DFT results

DFT (r2SCAN) predicts that Re2P (Pnma) has a width of the hyperbolic range of photon energy of 0.00 eV, a chroma C* of 2, a lightness L* of 78, a redness a* of 0.00, a yellowness b* of 2 and a least plasma energy over polarisations of 3.82 eV. DFT (r2SCAN) predicts that Tl2CsCl3 (P-3m1) has a density of 5.72 g/cm³, an energy above competing phases of 9 meV/atom and a cohesive energy of 2.98 eV/atom. DFT (r2SCAN) predicts that OsSiTe (Pmn21) has a formation energy of -0.08 eV/atom. DFT-PBEsol predicts that NiNaSb2 (P-3m1) has a volume of 23.2 Å³/atom. DFT (r2SCAN) gives Cd2HgZrLi2 (P4/mmm) a magnetic moment of 0.00 μB/atom. hybrid DFT (HSE06) predicts that KSnCl3 (R-3) has a computed band gap of 4.40 eV. hybrid DFT (HSE06) gives AlN (aluminum nitride) (P63/mmc) a formation energy of -1.19 eV/atom. In the lab, AlN (P63mc) shows a formation enthalpy of -76.1 kcal/mol (298 K, dissociation pressure). DFT-PBEsol gives VHfSi (P4/nmm) a logarithmic mean energy of the phonons that couple of 22.0 meV and a product of λ and the phonons' mean square energy of 200 meV². r2SCAN, of the electrons alone, at long wavelengths predicts that WIn6O12 (R-3) has a refractive index of 2.198 and a birefringence of 0.062. DFT-PBEsol predicts that Cu2Li (I4/mmm) has a phonon-limited resistivity at 300 K along the best direction of 3.14 μΩ cm, a ratio of the highest to the lowest resistivity by direction of 2.53, a phonon-limited resistivity at 77 K by Ziman's formula of 0.52 μΩ cm, a rise of the phonon-limited resistivity with temperature at 300 K of 0.39 % per K, a Drude lifetime of the electrons at 300 K of 21.9 fs and a plasma energy in PBEsol of 7.54 eV. DFT (r2SCAN) predicts that ReCuN2 (P63/mmc) (without spin polarization) has a density of 10.79 g/cm³ and a cohesive energy of 5.42 eV/atom. HSE06, on the structure from r2SCAN+rVV10, of the electrons alone, at long wavelengths predicts that Li2Si5O11 (C2) has a refractive index in HSE06 of 1.477 and a birefringence in HSE06 of 0.023.